r2SCAN predicts that an In atom (bonded to 7 O; 3.80 Å from the defect) at an O vacancy holding one H (charge -1; as H on metal; the missing O was bonded to 1 In and 2 Ga; nearest metals Ga at 1.7 Å, Ga at 1.9 Å, In at 1.9 Å, In at 3.2 Å and In at 3.3 Å) in amorphous indium gallium oxide with an atomic In:Ga ratio of 2:1 (remark: not checked against measurements; a learned potential made the glass; it may ionize in a larger cell; metals trap two of the electrons, and in HSE06 such forms are almost never as stable as charge +1; without the cell's charged background, about 0.2 eV higher per unit of positive charge; with the core hole its sign may differ) has an initial-state contribution to the In 1s binding energy shift from the average over In atoms in the defect-free film of -0.11 eV and an initial-state ΔBE(In 1s) vs. the same atom without the defect of -0.04 eV.

LAK on r²SCAN+rVV10 geometries predicts that γ-InSe (R3m) with P on 2% of the Se sites (3.4×10²⁰ cm⁻³) (bulk layered crystal, periodic array of neutral dopants, site beside 3 In (in its layer's lower half, along z), at the undoped r2SCAN+rVV10 lattice, site symmetry 3m, no spin-orbit coupling) (remark: the same calculation in HSE06 missed its lab check; another form is close in energy, and other methods may prefer it) has a theoretical dopant-induced band-gap change ΔEg between host-derived band edges of -0.058 eV.

HSE06 ΔSCF on r²SCAN+rVV10 geometries gives a Ga atom (in CH5GaN; bonded to N and C, and to 2 N of the surface) of the adsorbed product of the step N-GaMe2* + NH3 → N-GaMe(NH2)* + CH4 (earlier: GaMe3 binds at N-H and loses Me as CH4) on NH2/H-terminated GaN(10-10) (one NH2 on each top-layer Ga, one H on each top-layer N) (adsorbed at a surface density of 1.01 × 10¹⁴ per cm²) (remark: its lab check passed, but had no case like this; its calibration, in a metal, may not carry over; the product may have lower forms) a BE(Ga 2p3/2) relative to E_vac of the surface prior to adsorption (single-line experimental calibration) of 1121.15 eV.

harmonic transition-state theory on r²SCAN+rVV10//rev-vdW-DF2 gives cleavage of Si2H6* into SiH3SiH2* + H* on a TaSi2(10-12) slab terminated by Si and pre-covered by 7.9 CH3 per nm² (slab area 1.53 × 10⁻¹⁴ cm² per cell) (remark: the same calculation in rev-vdW-DF2 missed its lab check on clean surfaces' barriers; the surface itself rearranges; an adsorbed state may be short-lived; it may split as it lands; the layer has a lower arrangement that the search missed; the layer rearranges into a higher form than its reference, and a lower one may exist; the barrier may be too low, as DFT didn't follow the whole path) a log10 k_fwd (s⁻¹) at 200 °C of 9.7, a log10 k_fwd (s⁻¹) at 300 °C of 9.8 and a log10 k_fwd (s⁻¹) at 400 °C of 9.8.

PBEsol gives rock salt ZnO with Al on 4.17% of the cation sites and compensating vacancies on 2.08% of the cation sites (stress-free, one quasi-random Zn45Al2O48 cell) a lattice constant a of 4.253 Å.

PBEsol on rescaled r²SCAN geometries gives a suspended (111)-oriented film, 1.16 nm in thickness, of TiAl (space group P4/mmm) (orientation relative to the four-atom cell axes, thickness of 5 atomic planes) (remark: this method missed its lab check on elements' work functions) a work function of 4.38 eV.

HSE06 on r²SCAN geometries gives an O atom (bonded to 2 In, 1 Ga and 1 Zn at 1.91 to 2.40 Å) in In-Ga-Zn oxide (amorphous, 3:2:1 metal atomic ratio) (quenched, defect-free, sample ID 3) (remark: such values missed their lab check; a learned potential made the glass) a NQCC C_Q for ¹⁷O of 4.65 MHz.

r2SCAN predicts that oxygen interstitial close to the amorphous Al2O3/amorphous In3GaZn2O8 interface (1.3 Å from interface 1 in a-Al2O3, bonded to 2 O for q = +2 and to 3 Al for q = -2) (remark: one site in one model; the glass itself may hold the carrier; includes a wider rearrangement of the stack; not converged with the cell's size; the same calculation in HSE06 missed its lab check) has a thermodynamic transition level ε(+1/0) relative to the valence band maximum of amorphous In3GaZn2O8 of 0.36 eV.

rev-vdW-DF2//r²SCAN+rVV10 gives O2/fluorinated hexagonal La2O3(0001), 15.0 nm⁻² F (molecularly adsorbed at 0.83 per nm²) (remark: not checked against measurements; one of several forms of this termination; the surface is metastable, as it has a lower form) an E_slab+ads − E_slab − E_ads,free of -0.12 eV.

r²SCAN on HSE06 geometries gives the Sc–Si complex (Sc_Al–Si_Al) in w-AlN (charge state 0, total spin 1/2, approximate point group C1) a total aluminum spin population of 0.35 electrons, a total nitrogen spin population of 0.29 electrons, a total scandium spin population of 0.34 electrons and a total silicon spin population of 0.01 electrons.

r2SCAN gives the recoil ejection of Mo from the surface of monolayer MoS2 with an areal density of 2.9 nm⁻² of Cl substituted on the S sublattice (0 K, 1.40 nm² cell, Mo kicked outward along the normal, 4 Mo-S and 2 Mo-Cl bonds to the surface, 1.90 Å below the topmost atom) (remark: not checked against measurements) a ΔE for removal of neutral Mo to infinity (all atoms frozen) of 8.93 eV.

r²SCAN-D4//rev-vdW-DF2 gives solid Mn2(C8H6)(CO)6 (C8H6 has SMILES C1=CC2=CC=CC2=C1) (molecular crystal in the P-1 structure, primitive cell of 1 formula unit) (remark: the same calculation in rev-vdW-DF2 missed its lab check on differences between like compounds) a ΔE_sub (static, no vibrations) of 118.3 kJ mol⁻¹, a molar enthalpy of sublimation at T = 298 K of 112.4 kJ mol⁻¹ and a dispersion component (D4) of the static energy of sublimation of 67.2 kJ mol⁻¹.

RPBE predicts that W adatom at a close-packed Rh(100) step (remark: the same calculation in r2SCAN+rVV10 missed its lab check on metal adatoms; the adatom is metastable, as it's lower once it enters or rearranges the surface) has an adsorption energy at the base of the step, with respect to an isolated atom (negative means binding) of -7.237 eV.

optB86b-vdW on r²SCAN geometries gives dissolved Rh in Ni2Si (space group Pnma) (rich limits set by the pure elements or spontaneous vacancies, ignoring other compounds) (remark: not checked against measurements) an activation energy for interstitial diffusion at equilibrium under Ni-rich conditions, referenced to the most stable site of 4.39 eV and an activation energy for interstitial diffusion at equilibrium under Si-rich conditions, referenced to the most stable site of 5.20 eV.

r2SCAN gives polar o-Hf0.75Zr0.25O2 with 12.5% of the cations replaced by Ga and 3.12% of the O sites left vacant as compensation (fully relaxed, single Hf21Zr7Ga4O62 SQS) (remark: the polar phase is strongly distorted) a mean static relative permittivity at constant strain of 23.5, a static dielectric tensor component ε11 at fixed strain, with 1 along the long axis a of 19.4, a κ along b (static, fixed strain) of 24.7 and a static dielectric constant along the polar c axis at fixed strain of 26.5.

HSE06 on r²SCAN geometries predicts that an O atom (bonded to 3 In and 1 Ga; 3.90 Å from the defect) at interstitial H (charge -1; as a hydroxyl; nearest metals Ga at 2.4 Å, In at 2.5 Å, Ga at 2.7 Å, Zn at 2.7 Å and In at 2.7 Å) in In-Ga-Zn oxide (amorphous, 2:1:1 metal atomic ratio) (remark: such values missed their lab check; a learned potential made the glass; metals trap two of the electrons, and in HSE06 such forms are almost never as stable as charge +1; includes a lasting rearrangement of the glass) has a NQCC C_Q for ¹⁷O of 1.54 MHz.

LDA predicts that B3-type AlN with Sb at 4.17% cation-site occupancy (fully relaxed, single Al46Sb2N48 SQS) (remark: not checked against measurements) has an energy above the wurtzite phase of 48.7 meV per formula unit.

r²SCAN on r²SCAN+rVV10 geometries gives one triplet O2 molecule in amorphous-phase HfAl2O5 (remark: not checked against measurements; a learned potential made the glass; the search can miss sites where the gas takes an electron or reacts; for the intact gas, which may also react with the glass; in some cells the gas is partly an ion, which semilocal DFT favours, or the barrier is only a lower bound for its path, or a lower path may be missing, or some of the gas's spin passes to the glass, or one of the path's saddles is unconfirmed, so the barrier may be too low, or what the saddle joins is unconfirmed, or the top is approximate, as no saddle converged, or another electronic state may be lower) a median permeation activation energy EP (5 cells, maximum along the most favorable pathway through the glass, measured from the free gas) of 3.80 eV and a median Ea for diffusion (highest transition state on the easiest route through the glass vs. the most stable site, n = 5 cells) of 2.81 eV.

optB88-vdW//rev-vdW-DF2 predicts that the reaction Ru(acac)2(CO)2* + O* → Ru(CH3C(O)CHC(CH2)O)(acac)(CO)2* + OH* on Ru(0001) precovered with 7.5 O per nm² (1.59 nm² cell, acac: acetylacetonate) (remark: the same calculation in rev-vdW-DF2 missed its lab check on clean surfaces' barriers; the clean surface's cell may differ in width) has a difference in gas-referenced transition-state energy between the covered and clean surfaces (covered − clean) of 1.51 eV.

rev-vdW-DF2 gives the Si3H8* → SiH3SiH2SiH2* + H* step on a NiSi(111) slab with Ni/Si termination and 1.9 Me-amd per nm² already adsorbed (1.54 nm² cell, Me-amd: N,N'-dimethylacetamidinate) (remark: this method missed its lab check on clean surfaces' barriers; the layer rearranges into a higher form than its reference, and a lower one may exist; the search may have missed a lower arrangement of the layer; the saddle is mainly another motion than the bond's breaking; a reactant or product has no intact minimum; the clean surface's cell may differ in width; it binds differently on the clean surface) a difference in gas-referenced transition-state energy between the covered and clean surfaces (covered − clean) of 0.44 eV.

r²SCAN+rVV10 gives a C atom (bonded to 3 H and O) of intact adsorbed MeOH on bare zinc-blende ZnS(110) (adsorbed at a surface density of 0.82 × 10¹⁴ per cm²) a C-H bond distance of 1.09 Å, a C-O bond distance of 1.44 Å and a height above the topmost non-hydrogen atom of the adsorbate-free surface of 2.4 Å.

DD-r²SCAN gives the N–Nb complex (N_O–Nb_Zr) in monoclinic ZrO2 (space group P21/c) (energetically preferred configuration in each charge state) (remark: not checked against measurements) a defect relaxation volume for q = 0 of -2.5 Å³, a rate of change of formation energy with (001) in-plane biaxial tensile strain at charge 0 of 73 meV/% and a strain coefficient of the formation energy for uniaxial stress along [100], tension positive, charge state q = 0 of 16 meV/%.

HSE06 ΔSCF on r²SCAN+rVV10 geometries gives a surface O atom (bonded to Si, and to Zn of the adsorbate; level with the adsorbate-free surface's top heavy atom) beside the adsorbed product of the step O-H* + ZnEt2 → O-ZnEt* + C2H6 on Si0.5Ge0.5(100) slab with one Si-bound OH and one Ge-bound H per dimer, alternating between the two sides of the row (adsorbed at a surface density of 0.82 × 10¹⁴ per cm²) (remark: its lab check passed, but had no case like this; one random arrangement of the alloy; the product may have lower forms) a BE(O 1s) relative to E_vac of the surface prior to adsorption (single-line experimental calibration) of 534.93 eV.

r²SCAN with HSE06 band edges predicts that Cd on B's site in zinc-blende BP (space group F-43m) (remark: not converged with the cell's size; this method missed its lab check) has a trap level Et − Ev (+1/0) of 0.42 eV, a trap depth Ec − Et (+1/0) of 1.54 eV, a trap level Et − Ev (0/-1) of 0.93 eV and a trap depth Ec − Et (0/-1) of 1.03 eV.

PBEsol (partly with r²SCAN force constants) + T-matrix gives a Mn atom occupying a Zn lattice site in wurtzite ZnO (q = +1, 4 unpaired spins) (remark: not checked against measurements; the defect's scattering is probably a little low; a charged defect's resonance can depend on the cell's size; leaves out scattering by the defect's spin or reorientation; from a small supercell, whose images affect the defect strongly; sensitive to a small gap between the defect's levels) a lowest resonance frequency of phonon scattering from scattering phase shifts, sharp and broad resonances alike of 2.1 THz.

HSE06 predicts that the N–Y complex (N_O–Y_Hf) in HfO2 (space group Pca21) (energetically preferred configuration in each charge state) (remark: the supercell may bias an open shell's anisotropy; not checked against measurements) has a change in defect formation energy at -1.5% volumetric strain under hydrostatic deformation, charge state +1, Fermi level at the VBM of 241 meV, a change in defect formation energy at +1.5% volumetric strain under hydrostatic deformation, charge state +1, Fermi level at the VBM of -239 meV, a change in defect formation energy at -2% biaxial strain in the (001) plane for charge state +1, with the Fermi level at the VBM of 433 meV, a change in defect formation energy at +2% biaxial strain in the (001) plane for charge state +1, with the Fermi level at the VBM of -401 meV, a strain-induced shift in formation energy for charge state q = +1 with EF at the valence band maximum, uniaxial stress along [100], ε = -1% of 18 meV and a strain-induced shift in formation energy for charge state q = +1 with EF at the valence band maximum, uniaxial stress along [100], ε = +1% of -19 meV.

DD-PBE0 on HSE06 geometries gives Ga on Mg's site next to N on O's site in MgO (space group Fm-3m) (charge -1, spin 1/2, about C4v symmetry, nucleus: N with 1 Ga at 1.90 Å and 5 Mg at 2.08 to 2.10 Å, part of the defect, 1.9 Å from the atom with the most spin) (remark: this charge is never the stable one) an isotropic part of the nitrogen-14 hyperfine tensor of 27.1 MHz, an axial part b of the ¹⁴N hyperfine interaction (A∥ = a_iso + 2b) of 3.58 MHz, a ¹⁴N nuclear quadrupole coupling constant of 1.43 MHz and a spin density integrated over the atom's Voronoi cell of 0.066 electrons.

rev-vdW-DF2 gives an adsorbed O atom on the Si-terminated tetragonal WSi2(112) surface precovered with 16.9 Si atoms/nm² (slab area 1.24 × 10⁻¹⁴ cm² per cell) (remark: the surface itself rearranges; the layer rearranges into a lower form than its reference; the layer has a lower arrangement that the search missed) a minimum adsorbate–surface O–Si distance of 1.69 Å.

r²SCAN with HSE06 band edges gives Ag on Mg's site in MgZnO2 (space group Pmc21) (an ordered alloy) (remark: this method missed its lab check on levels) a no-phonon line energy for hole trapping by the defect in charge state -1 of 1.98 eV.

HSE06 on r²SCAN geometries gives a Ga atom (bonded to 4 O; 3.15 Å from the defect) at an O vacancy holding one H (charge -1; as H on metal; the missing O was bonded to 2 Ga and 1 Zn; nearest metals Ga at 1.7 Å, Zn at 2.0 Å, Ga at 2.5 Å, Zn at 3.0 Å and Ga at 3.1 Å) in amorphous gallium zinc oxide with an atomic Ga:Zn ratio of 2:1 (remark: such values missed their lab check; a learned potential made the glass; metals trap two of the electrons) a C_Q (e²qQ/h) of ⁷¹Ga of -15.8 MHz.

r²SCAN-D4/SMD//B3LYP-D4 gives Ge(OH)3–OGe(OH)3 + H2O (aqueous Ge–O cleavage, GeO2 cluster model) (1 M etchant, no further explicit water, direct path not via an adduct) (remark: this method missed its lab check) an overall free-energy barrier ΔG‡ (25 °C, largest climb from the reactants or any earlier minimum) of 91.4 kJ mol⁻¹ and a log10 k (Eyring, per bond, k in s⁻¹, 25 °C, pure water) of -3.2.

LAK on r²SCAN geometries predicts that a Zn atom (with a share of the trapped electrons; neighbours O at 1.91, 2.00 and 2.12 Å; nearest metal Zn at 2.48 Å; 3.45 Å from the defect) at interstitial H (charge -1; as a hydroxyl; nearest metals Zn at 2.4 Å, Ga at 2.4 Å, Zn at 2.5 Å, Zn at 2.6 Å and Ga at 2.6 Å) in amorphous In-Ga-Zn oxide (In:Ga:Zn = 1:3:6) (remark: such values missed their lab check; a learned potential made the glass; metals trap two of the electrons, and in HSE06 such forms are almost never as stable as charge +1; includes a lasting rearrangement of the glass; the sign means little, as η is near 1) has a ⁶⁷Zn NQCC (C_Q) of 19.1 MHz and an EFG asymmetry parameter η of 0.95.